1. (1̄11)-oriented monoclinic ZrO₂ after surface hydroxylation (4.5 × 10¹⁴ OH/cm² in bridging sites), surface O atom (bonded to Zr, and to Hf of the adsorbate; 0.7 Å above the adsorbate-free surface's top heavy atom; one of 2 alike) beside the adsorbed product of the step O-H* + O-HfCl3* → (O)2HfCl2* + HCl (earlier: HfCl4 binds at O-H and loses Cl as HCl), coverage 0.75 per nm²: r2SCAN+rVV10 (remark: the product may have lower forms) bond length O-Zr 1.94 Å, bond length O-Hf (to the adsorbate) 1.99 Å